DFT results

At the transition-state theory on r2SCAN+rVV10 level, Co(CO)3(NO) adsorbed on a full inhibitor layer of butanethiol (bound by BuSH → C4H9S* + ½ H2; 5.6 per nm²) on pristine (100) surface of TiN (1.78 nm² supercell, gas pressure 10 Pa) (remark: not checked against measurements; its electronic state is in doubt; the reference layer relaxed to a lower form; with estimated vibrations) shows a log10 of the equilibrium fractional coverage by the intact molecule, ignoring reactions (250 °C) of -11.0.